DFT results

amorphous HfO2 with 6.7 OH per nm², reaction C4H12NSi* + H2 → C4H13NSi + H* at a full inhibitor layer of bis(dimethylamino)dimethylsilane (bound by SiMe2(NMe2)2 + H* → SiC4H12N* + C2H7N; 1.7 per nm²), 1.19 nm² cell; HSE06-D3(BJ)//r2SCAN+rVV10 (remark: r2SCAN+rVV10 missed its lab check on layers' densities and losses; from a constrained structure, not a true saddle; one patch of a glass that a learned potential made); activation barrier (from the adsorbed state): 2.74 eV; transition-state energy (relative to the separated reactants): 2.65 eV
gallium oxide [#12], β-Ga2O3 structure, b < c < a, β = 104°, (100)[00-1] shear, other stress components relaxed; r2SCAN; shortest Ga-O distance (among the unstrained crystal's neighbours, at the highest stress): 1.82 Å; longest Ga-O distance (among the unstrained crystal's neighbours, at the highest stress): 2.19 Å
free pair of neutral hydrogen and bismuth atoms, classical trajectories on the repulsive branch of the lowest potential curve found, at the stated c.m. energy; scalar-relativistic CCSD(T) (remark: not checked against measurements); momentum-transfer cross section (at 100 eV): 1.33 Å²; momentum-transfer cross section (at 300 eV): 0.647 Å²; momentum-transfer cross section (at 1000 eV): 0.250 Å²; momentum-transfer cross section (at 3000 eV): 0.0907 Å²
Al diffusion along the coincidence interface of Cu(111) with N-terminated WC-type TaN(0001), 4:3 coincidence cell, rotation angle 30°, TaN strained by -0.6% and -0.6%; RPBE (remark: the same calculation in r2SCAN missed its lab check; an idealized interface); migration barrier of the pair of substitutional Al and a vacancy on Cu sites (along [-101]): 0.59 eV; migration barrier of the pair of substitutional Al and a vacancy on Cu sites (along [1-21]): 0.59 eV
(111)-oriented silicon passivated with one hydrogen atom on each topmost atom, ordered monolayer of the alkene C20H40 (Si-H* + R-CH=CH2 → Si-CH2CH2R*, R = octadecyl); rev-vdW-DF2 (remark: this kind of calculation missed its lab check); packing density with the lowest energy per molecule (out of 3.13, 3.91 and 5.21): 3.91 molecules/nm²
IGZO [#10], Se-for-O substitution, cation-ordered structure, O site coordinated by 2 Ga + 2 Zn, average distance 2.03 Å, total magnetic moment 1 μB for q = +3 and 0 μB for q = +2, metastable configuration for q = +3; DD-r2SCAN (remark: one charge is never the lowest (negative U); the carrier changes its orbital on the way; such barriers missed their lab check, and real ones can be far lower); Marcus capture barrier (electron capture at charge +3): 1.40 eV; classical capture barrier from the configuration-coordinate curves (hole capture at charge +2): 0.10 eV; Marcus capture barrier (hole capture at charge +2): 0.11 eV
gallium arsenide, Pt-for-Ga substitution, charge state -1, free-carrier scattering neglected, defect concentration 1 × 10²⁰ cm⁻³; r2SCAN + T-matrix and Boltzmann transport (remark: this method missed its lab check on dopants that give free carriers; the defect's scattering is probably a little low; rough, as its electronic state depends on the k-points; sensitive to a small gap between the defect's levels); mean phonon-defect scattering rate (0.5 THz): 0.13 ns⁻¹; mean phonon-defect scattering rate (1 THz): 5.4 ns⁻¹; mean phonon-defect scattering rate (1.5 THz): 64 ns⁻¹; mean phonon-defect scattering rate (2 THz): 98 ns⁻¹; mean phonon-defect scattering rate (3 THz): 61 ns⁻¹; mean phonon-defect scattering rate (4 THz): 27 ns⁻¹
the gas-phase dissociation WF5(NHtBu) → WF4(NHtBu) + F; B2GP-PLYP-D3(BJ)//ωB97X-D3(BJ) (remark: not checked against measurements); bond dissociation energy at 0 K: 4.42 eV
β-phase Si3N4(0001) with surface group densities of 6.0 nm⁻² (NH2) and 6.0 nm⁻² (NH), reaction Hf-N-H* + Ti(NMe2)4 → Hf-N-Ti(NMe2)3* + HNMe2 (next cycle's ligand exchange; following N-H* + HfCl4 → N-HfCl3* + HCl and then N-HfCl3* + NH3 → N-HfCl2(NH2)* + HCl and then N-HfCl2(NH2)* + NH3 → N-HfCl(NH2)2* + HCl and then N-HfCl(NH2)2* + NH3 → N-Hf(NH2)3* + HCl; the grafted Hf is bonded to one N and two NH2 of the surface), periodic surface cell, 1.50 nm²; r2SCAN+rVV10 (remark: this method missed its lab check on barriers); activation barrier (from the adsorbed state): 0.71 eV; transition-state energy (relative to the separated reactants): -0.12 eV; reverse barrier (from the adsorbed products): 0.78 eV; overall barrier (largest rise from any state to a later one, desorption included): 0.71 eV
low quartz (silica), Au-for-Si substitution, charge -2, spin 1/2, about C1 symmetry, nucleus: Si with 4 O at 1.56 to 1.65 Å, 3.35 Å from the atom with the most spin; HSE06; net spin on the atom (in its Voronoi cell): 0.006 electrons; net s spin on the atom (in its PAW sphere): 0.001 electrons; net p spin on the atom (in its PAW sphere): 0.003 electrons; net d spin on the atom (in its PAW sphere): 0.003 electrons
dysprosium oxide [#206], Si-for-Dy substitution, at the 24d position, 6 × O at ⟨d⟩ = 2.28 Å; HSE06 (remark: this method missed its lab check on levels); zero phonon line (hole capture at charge 0): 4.85 eV; relaxation energy (hole capture at charge 0): 0.96 eV; mean phonon energy (hole capture at charge 0): 51 meV; lower bound on the Huang Rhys factor (hole capture at charge 0): 18.9; classical barrier to nonradiative capture (hole capture at charge 0): 3.93 eV; emission peak if radiative (hole capture at charge 0): 3.89 eV
pristine Ru(0001), isopropoxodimethylaluminium adsorbed on a full inhibitor layer of bis(dimethylamino)dimethylsilane (bound by SiMe2(NMe2)2 → SiC6H17N2* + ½ H2; 1.9 per nm²), supercell area 1.57 nm², p_gas = 10 Pa; transition-state theory on optB88-vdW//r2SCAN+rVV10 (remark: not checked against measurements; with estimated vibrations); log10 of the equilibrium fractional coverage by the intact molecule, ignoring reactions (250 °C): -3.1
reaction SiH2Cl2(g) + Si2Cl6(g) → SiH2ClSiCl3(g) + SiCl4(g); CCSD(T)//ωB97X-D3(BJ) (remark: not checked against measurements); reaction enthalpy at 298 K: 6.4 kJ/mol
aluminum nitride, Ru-for-Al substitution, charge state +1, free-carrier scattering neglected, defect concentration 1 × 10²⁰ cm⁻³; HSE06 (partly with r2SCAN force constants) + T-matrix and Boltzmann transport (remark: the same calculation in r2SCAN missed its lab check on dopants that give free carriers; from a small supercell, whose images affect the defect strongly); mean phonon-defect scattering rate from the mass change alone (2 THz): 1.2 ns⁻¹; mean phonon-defect scattering rate from the mass change alone (3 THz): 9.2 ns⁻¹; mean phonon-defect scattering rate from the mass change alone (4 THz): 67 ns⁻¹; mean phonon-defect scattering rate from the mass change alone (6 THz): 180 ns⁻¹; mean phonon-defect scattering rate from the mass change alone (8 THz): 60 ns⁻¹; mean phonon-defect scattering rate from the mass change alone (12 THz): 65 ns⁻¹
gas-phase ion-pair formation e⁻ + HfF2(NMe2) → HfF(NMe2)⁺ + F⁻ + e⁻; B2GP-PLYP-D3(BJ)//ωB97X-D3(BJ) (remark: not checked against measurements); thermochemical threshold energy at 0 K: 9.84 eV
Y-substituted wurtzite Al0.75Sc0.25N (8.33% cation-site substitution), (0001) film, +2% biaxial strain, one Al32Sc12Y4N48 SQS; r2SCAN+rVV10; mean Bader charge of Al: 2.49 e; mean Bader charge of Y: 1.98 e; mean Bader charge of Sc: 1.89 e; mean Bader charge of N: -2.30 e